Computed values

When a freestanding (111) thin film (t = 1.82 nm) of Mo in Im-3m, No. 229 (20 monolayers) is calculated with PBEsol + non-self-consistent spin-orbit coupling on rescaled r2SCAN geometries, the density of states at the Fermi level is 0.552 states/(eV atom).